We ran B3LYP-D4/C-PCM with no outer waters on Mn(NH3)2(H2O)4³⁺ (aq) (spin quintet, in an octahedral ligand field) and found that its manganese–nitrogen bond distance for the ammine ligand is 2.014 Å, its min. Mn–water bond length is 2.000 Å and its largest Mn–O_w bond distance is 2.195 Å. When aqueous [Mn(NH3)(H2O)5]³⁺ (octahedral, quintet) is calculated with B3LYP-D4/C-PCM with no outer waters, the manganese–nitrogen bond distance for the ammine ligand is 1.978 Å, the min. Mn–water bond length is 1.962 Å and the largest Mn–O_w bond distance is 2.107 Å.